DFT results

- freestanding (100)-oriented Hf0.5Zr0.5O2 thin film 6 cation layers thick, cut from the ferroelectric orthorhombic Pca2_1 phase, polar axis c, Hf and Zr in alternate planes, 1×2 cell, bare, doped with 1 N for O and 1 F for O per 51 Å² cell, dopants in the middle layers: LDA on r2SCAN+rVV10 geometries (remark: not checked against measurements; the doped film is only metastable) solution energy of nitrogen for host + HF + NH3 → N-doped host + H2O 1.872 eV per N
- unsupported 6-cation-layer ZrO2 (-111) slab cleaved from the monoclinic P21/c phase, bare, doped with 1 N for O and 1 F for O per 44 Å² cell, dopants in the outermost cation layer: r2SCAN on r2SCAN+rVV10 geometries (remark: not checked against measurements) solution energy of nitrogen for host + HF + NH3 → N-doped host + H2O 0.959 eV per N, E_vac offset change vs. undoped film (dopant-side face − far face) -0.30 eV
- a free-standing (110) film of 6 cation layers cut from rutile (P42/mnm) GeO2, 2×1 cell, bare, doped with 2 N for O and 1 O vacancy per 36 Å² cell, dopants in the second cation layer: r2SCAN on r2SCAN+rVV10 geometries (remark: not checked against measurements) energy to dissolve nitrogen, consuming NH3 and producing H2O 2.305 eV per N, E_vac offset change vs. undoped film (dopant-side face − far face) -1.69 eV
- unsupported 6-cation-layer HfO2 (-111) slab cleaved from the monoclinic P21/c phase, with 2 H2O taken up on each face, doped with 2 N for O and 1 O vacancy per 44 Å² cell, dopants in the outermost cation layer: r2SCAN on r2SCAN+rVV10 geometries (remark: not checked against measurements) energy to dissolve nitrogen, consuming NH3 and producing H2O 1.173 eV per N
- free-standing rutile (P42/mnm) SnO2(110) slab with 6 cation layers, (2×1) supercell, clean surfaces, 2 N_O + 1 V_O per 43 Å², dopants in the outermost cation layer: r2SCAN on r2SCAN+rVV10 geometries (remark: not checked against measurements) energy to dissolve nitrogen, consuming NH3 and producing H2O 1.780 eV per N, E_vac offset change vs. undoped film (dopant-side face − far face) -0.50 eV